D1a WNi$_4$ by TASK (remark: not checked against measurements) -> total Fermi surface area, summed over both spins 25.0 Å⁻², average Fermi velocity 2.89 ×10⁵ m/s, Fermi-level DOS per atom 0.813 states/(eV atom)
orthorhombic LiIr$_3$ (space group Imm2, No. 44) by LAK (remark: not checked against measurements) -> total Fermi surface area, summed over both spins 38.9 Å⁻², average Fermi velocity 6.18 ×10⁵ m/s, Fermi-level DOS per atom 0.620 states/(eV atom)